[r2SCAN+rVV10] Zn5Ag5Ba2 (Amm2), (010) slab: surface energy per unit area = 0.9 J/m²
[r2SCAN+rVV10] cubic barium stannate, (210) slab: surface energy per unit area = 1.7 J/m²
[r²SCAN] CaSiO3 (calcium metasilicate) (C2/c), (11-1) slab: surface energy per unit area = 0.8 J/m²
[r2SCAN+rVV10] Sc3Mg2Tc (Cmmm), (001) surface: surface energy per unit area = 1.0 J/m²
[r2SCAN+rVV10] HgAl2Te4 (I-4), (100) surface: surface energy per unit area = 0.5 J/m²
[r²SCAN] CuCo2Ge2 (Pmma), (010) slab: surface energy per unit area = 1.5 J/m²
[r²SCAN] SnFeAg2Se4 (Pmn21), (110) slab: surface energy per unit area = 0.3 J/m²
[r²SCAN] TmYPd (Pnma), (210) surface: surface energy per unit area = 1.1 J/m²
[r²SCAN] Al2Pd5U (I4/mmm), (001) slab: surface energy per unit area = 1.6 J/m²
[r²SCAN] Au2Mg3Sc (Pmc21), (011) slab: surface energy per unit area = 1.1 J/m²
[r²SCAN] Zr4Sn2CN (Pmma), (101) surface: surface energy per unit area = 1.6 J/m²
[r²SCAN] Y12Bi3PaO28 (C2/m), (30-1) surface: surface energy per unit area = 0.8 J/m²